[DFT-r2SCAN] NiCuO4 [Imma]: largest atomic spin magnetic moment = 0.492 Bohr magnetons